When I$_\text{C}$ in 3C-carborundum (space group #216) (defects of charge +1 at 1 × 10²⁰ cm⁻³, no scattering by free electrons or holes) is calculated with PBEsol (partly with r2SCAN force constants) + T-matrix and Boltzmann transport (remark: the same calculation in r2SCAN missed its lab check on dopants that give free carriers; the defect's scattering is probably a little low; from a small supercell, whose images affect the defect strongly), the average inverse relaxation time for phonon-defect scattering at 2 THz is 3.5 ns⁻¹, the average inverse relaxation time for phonon-defect scattering at 3 THz is 390 ns⁻¹, the average inverse relaxation time for phonon-defect scattering at 4 THz is 130 ns⁻¹, the average inverse relaxation time for phonon-defect scattering at 6 THz is 61 ns⁻¹, the average inverse relaxation time for phonon-defect scattering at 8 THz is 110 ns⁻¹ and the average inverse relaxation time for phonon-defect scattering at 12 THz is 110 ns⁻¹.
We ran r2SCAN + T-matrix and Boltzmann transport on Pt$_\text{In}$ in rhombohedral IGZO (space group #160) (ordered host, 1×10²⁰ defects per cm³ in charge state +1, excluding free-carrier scattering) (remark: this method missed its lab check on dopants that give free carriers; the defect's scattering is probably a little low; the real, disordered material conducts heat much less well) and found that its average inverse relaxation time for phonon-defect scattering at 0.5 THz is 0.016 ns⁻¹, its average inverse relaxation time for phonon-defect scattering at 1 THz is 0.24 ns⁻¹ and its average inverse relaxation time for phonon-defect scattering at 1.5 THz is 1.3 ns⁻¹.